Calculated properties

formula & space group & case & functional & remark & result \\
\hline
quadruple perovskite SrFe4Cu3O12 & Im-3 & - & DFT (PBEsol) & - & density of states N(E) averaged over approximately E_F ± 0.4 eV 0.518 states/eV per atom; spin polarization P close to the Fermi level -18.24 %; maximum spin magnetic moment on a single atom 2.144 Bohr magnetons \\
VTi5C3 & #65 & Hf substitutional on vanadium, 1 in 4 & mBEEF & - & density of states N(E) averaged over approximately E_F ± 0.4 eV 0.617 states/eV per atom \\
Zr2Hf2N3 & #8 & C substitutional on N (site 3 of 6), 1 in 18 & DFT (r2SCAN) & doubtful: this method may have relaxed the cell to another structure than the given one & density of states N(E) averaged over approximately E_F ± 0.4 eV 0.419 states/eV per atom \\
Cu10Sn3 & P63/m & Mn substituting for Cu (site 1 of 4), 1 in 20 & DFT (LDA) & - & density of states N(E) averaged over approximately E_F ± 0.4 eV 0.294 states/eV per atom; spin polarization P close to the Fermi level -23.07 %; net μ_spin per cell 3.658 Bohr magnetons; maximum spin magnetic moment on a single atom 3.355 Bohr magnetons \\
Co3ScB2 & #191 & Hf substitutional on Sc, 1 in 6 & DFT (r2SCAN) & - & density of states N(E) averaged over approximately E_F ± 0.4 eV 0.519 states/eV per atom \\
AlCuCr & #129 & Zn substitutional on Al, 1 in 8 & DFT (PBEsol) & - & density of states N(E) averaged over approximately E_F ± 0.4 eV 0.467 states/eV per atom \\
Zn9Mg2Ca & #12 & neutral Mg vacancy defect, 36-atom cell & DFT (PBEsol) & - & density of states N(E) averaged over approximately E_F ± 0.4 eV 0.285 states/eV per atom \\
Ir4YMg & #216 & - & r²SCAN+SOC & - & density of states N(E) averaged over approximately E_F ± 0.4 eV 0.788 states/eV per atom \\
Sc2NO & #166 & neutral B interstitial, 28-atom cell & DFT (r2SCAN) & - & density of states N(E) averaged over approximately E_F ± 0.4 eV 0.208 states/eV per atom \\
rock salt LaSe & - & - & r²SCAN+D3(BJ)-ATM & - & density of states N(E) averaged over approximately E_F ± 0.4 eV 0.540 states/eV per atom \\
Al3Cu3Ni2 & #189 & neutral C interstitial, 24-atom cell & DFT (r2SCAN) & - & density of states N(E) averaged over approximately E_F ± 0.4 eV 0.345 states/eV per atom \\
CaNi2Zn3 & P6/mmm & Sn substituting for Zn (site 1 of 2), 5.56% Sn & WC & - & density of states N(E) averaged over approximately E_F ± 0.4 eV 0.476 states/eV per atom \\
AuZr & #123 & Li substitutional on Au, 1 in 16 & DFT (PBEsol) & - & density of states N(E) averaged over approximately E_F ± 0.4 eV 0.926 states/eV per atom \\
Mo5Ta3 & #107 & neutral Mo-on-Ta antisite defect (next to 10 Mo and 4 Ta), 32-atom cell & hybrid DFT (HSE06) & - & density of states N(E) averaged over approximately E_F ± 0.4 eV 0.417 states/eV per atom \\
NbTi4HfN6 & #99 & vanadium substitutional on Hf, 1 in 4 & hybrid DFT (HSE06) & - & density of states N(E) averaged over approximately E_F ± 0.4 eV 0.309 states/eV per atom \\
Fe2O3 & #167 & W substitutional on Fe, 1 in 16 & optB86b-vdW+U & - & density of states N(E) averaged over approximately E_F ± 0.4 eV 0.084 states/eV per atom; spin polarization P close to the Fermi level -97.47 %; net μ_spin per cell 72 Bohr magnetons; maximum spin magnetic moment on a single atom 4.452 Bohr magnetons \\
Cu3AgSr2Sb4 & #21 & Ba substitutional on Sr, 1 in 6 & DFT (PBEsol) & - & density of states N(E) averaged over approximately E_F ± 0.4 eV 0.315 states/eV per atom \\
SnInZr2 & #123 & Cd substitutional on In, 1 in 8 & DFT (r2SCAN) & - & density of states N(E) averaged over approximately E_F ± 0.4 eV 0.516 states/eV per atom \\
ordered ZrSb0.5P0.5 & #194 & Hf substitutional on Zr, 1 in 16 & LAK & - & density of states N(E) averaged over approximately E_F ± 0.4 eV 0.278 states/eV per atom \\
GaPtCa & #187 & - & hybrid DFT (HSE06) & - & density of states N(E) averaged over approximately E_F ± 0.4 eV 0.458 states/eV per atom \\
Pd12CuIn3 & P4/mmm & Ag substituting for Pd (site 1 of 5), 1 in 24 & hybrid DFT (HSE06) & - & density of states N(E) averaged over approximately E_F ± 0.4 eV 0.477 states/eV per atom \\
AgPd3Ba2Sb4 & #115 & neutral H interstitial, 30-atom cell & HISS & - & density of states N(E) averaged over approximately E_F ± 0.4 eV 0.339 states/eV per atom \\
Sn3InAg4Ba2 & #115 & - & hybrid DFT (HSE06) & - & density of states N(E) averaged over approximately E_F ± 0.4 eV 0.436 states/eV per atom \\
SnZrSe4 & #2 & - & optB86b-vdW & - & density of states N(E) averaged over approximately E_F ± 0.4 eV 0.318 states/eV per atom \\